formula; symmetry; system; theory; IP [eV]
Li2O; -; (311) film, about 14 Å thick, with Na for the outermost Li; r²SCAN; 2.9
Al5NAs4; Cm; (010) surface, 3.8 Å film; r²SCAN; 5.8
Mg2TaN3; C2/c; (110) surface, 9.9 Å film; PBEsol; 4.4
NaO2Cl (110); C2/c; 12.9 Å thin film; LDA; 4.9